DFT results

formula  space group  functional  density of states N(E) averaged over approximately E$_{F}$ ± 0.2 eV [states/eV per atom]
AlWO$_{4}$  Cmmm  r2SCAN  0.159
PdY  Pnma  rVV10  0.667